First-principles data

- the reaction Rh(acac)(CO)2* → Rh(CO)2* + acac* on Rh(111) precovered with 5.7 NH per nm², 1.57 nm² cell, acac: acetylacetonate: rev-vdW-DF2 (remark: DFT didn't follow the whole path) length of the breaking Rh-O bond in the transition state 2.67 Å, abs(ν_imag) at the TS, rigid slab 88 1/cm, Bader charge on the adsorbate in the transition state (net) -0.90 e, ZPE correction to the forward barrier -0.08 eV